- Br4K2Pb [C2/m, monoclinic]: DFT-HSE06 ⟨dNN⟩ (K site, 7-fold coordination) 3.430 Å
- potassium metathiosilicate [C2/m, monoclinic]: DFT-HSE06 ⟨dNN⟩ (K site, 7-fold coordination) 3.398 Å